First-principles data

RPBE ΔSCF on r2SCAN+rVV10 geometries predicts that a surface Co atom (bonded to 9 Co, and to 2 C and Mo of the adsorbate; 0.1 Å above the adsorbate-free surface's top heavy atom) beside reacted Mo(CO)6 (split into C5MoO5 (on Co) and CO (on Co)) on bare (0001)-oriented cobalt surface (adsorbed at a surface density of 1.19 × 10¹⁴ per cm²) (remark: its lab check passed, but had no case like this; its calibration, in a metal, may not carry over; other products may be lower; about the mean of a spin-split line) has a core-level Co 2p3/2 binding energy (from the Fermi level, calibrated to one measured line) of 778.22 eV.
RPBE ΔSCF on r2SCAN+rVV10 geometries predicts that a surface Co atom (bonded to 7 Si, and to Al of the adsorbate; 0.6 Å below the adsorbate-free surface's top heavy atom) beside intact adsorbed AlMe2(OiPr) on clean CoSi₂(111) surface with Si–Co–Si trilayer termination (adsorbed at a surface density of 0.91 × 10¹⁴ per cm²) (remark: its lab check passed, but had no case like this; its calibration, in a metal, may not carry over; at best metastable, as a reacted form is lower) has a core-level Co 2p3/2 binding energy (from the Fermi level, calibrated to one measured line) of 778.57 eV.